isolated slab of 6 cation layers cut parallel to the (100) plane of β-Ga2O3 (space group C2/m), Miller indices referred to a 12.2 × 3.0 × 5.8 Å cell, 2×1 surface cell, 1 H2O adsorbed per 35 Å² cell on each surface
functional: r2SCAN on r2SCAN+rVV10 geometries
remark: not checked against measurements
energy relative to the bulk β (C2/m) phase and free H2O at 0 K: 68.7 meV per cation